crystal	system	method	remark	result
pristine, atomically flat Cu(310) surface of fcc Cu	primitive surface cell	PBEsol + Boltzmann transport	the same calculation in r2SCAN missed its lab check	surface diffuseness 1 − p (0 = fully specular) 0.489; surface-scattering contribution to the resistivity–thickness product per surface, thick-film limit, averaged over current directions 6.05 μΩ cm nm; (ρ − ρ_bulk)·d per surface of a thick film, current parallel to [001] 6.27 μΩ cm nm; (ρ − ρ_bulk)·d per surface of a thick film, current parallel to [1-30] 5.84 μΩ cm nm; unrelaxed 1 − p, with p the Fuchs specularity parameter (0 for specular reflection) 0.495; excess resistivity × film thickness per surface, thick-film limit, assuming completely diffuse surface scattering 12.38 μΩ cm nm
pristine W(110)	reaction [C2H5O]* + HfI4 → I* + [C2H5O]HfI3 at a full inhibitor layer of ethanol (bound by EtOH → C2H5O* + ½ H2; 6.7 per nm²), less one molecule per cell,, 1.48 nm² cell	optB88-vdW//r2SCAN+rVV10	not checked against measurements; the reference layer relaxed to a lower form	reaction energy from the separated reactants to the adsorbed products -1.61 eV
Ruddlesden-Popper Ba2HfO4	(001) film at 0% biaxial strain, space group I4/mmm, the ideal Ruddlesden-Popper cell's axes a ≤ b, single domain at 0 K and fixed strain	GGA-PBEsol	not checked against measurements	secant permittivity along the film normal between ±1 MV/cm 19.7; electric-field-induced polarisation normal to the film plane at 1 MV/cm 1.66 μC/cm²; energy-storage density W at 1 MV/cm normal to the film 0.83 J/cm³
SiGe (F-43m) with P on 6.25% of the Ge sites (1.5×10²¹ cm⁻³)	ordered alloy, periodic array of neutral dopants, at the undoped r2SCAN lattice	r²SCAN	the same calculation in HSE06 missed its lab check	relative shift in the optical (conductivity) effective mass caused by the spin–orbit interaction (undoped host, rigid-band model, matched electron concentration) 0.0 %
amorphous In-Ga mixed oxide with a molar In-to-Ga ratio of 1:1	O atom (neighbours Ga at 1.84 Å (which has 5 O), In at 2.10 Å (5 O), In at 2.14 Å (6 O)), defect-free, quenched sample 2, 1 eV broadening, energy scale calibrated to ZnO's measured peak	r2SCAN with half a core hole	such values missed their lab check; a learned potential made the glass	O K-edge absorption threshold (taken at a cross-section of 0.25 Mb) 532.05 eV; intensity-weighted mean energy of the O K-edge absorption (528–548 eV) 538.67 eV; X-ray absorption peak energy E_p (O K edge, 1st of 3 peaks) 534.3 eV; O K-edge absorption peak energy (2nd of 3 peaks) 537.7 eV; O K-edge XANES peak position (peak 3 of 3) 541.1 eV
gaseous Sn(OH)(acac)	name: (acetylacetonato)(hydroxo)tin	ωB97M-V//ωB97X-D3(BJ)	-	cation relaxation energy (E_relaxed − E_neutral geometry) -0.81 eV; E(anion, optimized) − E(anion, neutral geometry) -0.36 eV
surface reaction cyclo[CCCHCHCH]* → CCHCHCHC* over the Al/Sc-terminated (111) plane of Al3Sc	-	optB88-vdW//rev-vdW-DF2	not checked against measurements	reaction energy for separately adsorbed reactants and products 0.70 eV
OH-terminated amorphous SiO2 (4.1 OH nm⁻²)	Mo(C6H6)2 adsorbed on a full inhibitor layer of acetic acid (bound by AcOH + OH* → C2H3O2* + H2O; 3.4 per nm²), less one molecule per cell,, 1.45 nm² cell	r2SCAN+rVV10	one patch of a glass that a learned potential made; the slab has a lower form	shortest H–O distance between the molecule and an inhibitor (H in the molecule, O in the inhibitor) 2.40 Å; Δz of the precursor's Mo from the undisturbed layer's top heavy atom, positive above it 0.7 Å; total Bader charge of the adsorbed molecule 0.04 e
reaction Al(CH3CH(CH2)CH3)3* + Co(tmeda)Cl2* → Al(CH3CH(CH2)CH3)3Cl* + Co(tmeda)Cl* on Al/Co-terminated CoAl(110)	tmeda: tetramethylethylenediamine	rev-vdW-DF2	this method missed its lab check; only an estimate, as no saddle converged; the top lies below the separated reactants or products	E_a relative to separately adsorbed reactants -0.08 eV
pristine Ru(0001)	reaction Hf(NEtMe)4 → C12H31HfN4* + H* (by C-H scission; Hf(NEtMe)4 = tetrakis(ethylmethylamido)hafnium) at a full inhibitor layer of acetylacetone (enol) (bound by Hacac → C5H7O2* + ½ H2; 2.5 per nm²), less one molecule per cell,, 1.57 nm² cell	rev-vdW-DF2//r2SCAN+rVV10	not checked against measurements; a product has no bond to the surface, and might desorb	reaction energy from the separated reactants to the adsorbed products -0.62 eV
gas-phase reaction Al(CH3CH(CH2)CH3)2(CH3) → Al(CH3CH(CH2)CH3)(CH3)2 + CH3CHCH2	-	PBE0-D3(BJ)	-	modulus of the imaginary harmonic frequency of the transition structure 447 cm^-1; stretched C–C distance of the dissociating bond in the transition state 2.135 Å; length of the breaking Al-C bond in the transition state 2.028 Å; Al–C distance in the transition state, forming bond 2.15 Å
monoclinic ZrO2(-111), hydroxylated (4.5 bridging OH per nm²)	tetrakis(dimethylamido)molybdenum adsorbed, 1.33 nm² cell	r2SCAN+rVV10	includes a rearrangement of the surface	shortest distance from the molecule's N to the surface's Zr 2.40 Å; shortest distance from the molecule's Mo to the surface's O 2.22 Å; Δd_max(Mo–N)/d_0 upon adsorption 11 %; total Bader charge of the adsorbed molecule 0.06 e
homogeneous gas reaction of OsO4 with CO yielding OsO3 and CO2 by transfer of an oxygen atom	-	transition-state theory with Eckart tunneling on PBE0-D3(BJ)//ωB97X-D3(BJ)	the same calculation in ωB97M-V missed its lab check on rates; spin-contaminated	log10 of the high-pressure-limit rate constant (cm³ molecule⁻¹ s⁻¹) at 100 °C -31.9; log10 of the high-pressure-limit rate constant (cm³ molecule⁻¹ s⁻¹) at 200 °C -27.8; log10 of the high-pressure-limit rate constant (cm³ molecule⁻¹ s⁻¹) at 300 °C -25.0; log10 of the high-pressure-limit rate constant (cm³ molecule⁻¹ s⁻¹) at 400 °C -23.1
hydrogenated amorphous silicon carbide (SiC:H) with 42% H (modelled as Si40C44H60)	one Ne atom, at one cell's bottleneck, in a ring of 12 Si and 12 C atoms, centred 1.52 Å from the nearest atom of the undisturbed glass, closest contact Ne to H 1.95 Å	rev-vdW-DF2 on r2SCAN+rVV10 geometries	not checked against measurements; the glass is a bond-switching model	E_a for permeation (highest transition state on the easiest route through the glass vs. the free gas) 1.15 eV; E_a for diffusion (highest transition state on the easiest route through the glass vs. the most stable site) 1.08 eV
SiH2OC(CH3)(CHC(CH3)(O)) adsorbed on Mo(321)	-	rev-vdW-DF2	-	d(C–H) in the adsorbate 1.14 Å; d(O–Si) in the adsorbate 1.70 Å; longest Si-H bond length in the adsorbate 1.69 Å
4-atom Ni cluster on the bare AlN(10-10) surface	unreacted with the surface	rev-vdW-DF2	the same calculation in r2SCAN+rVV10 missed its lab check; the flat form isn't level	energy of the heaped or upright form less the flat-lying form -0.05 eV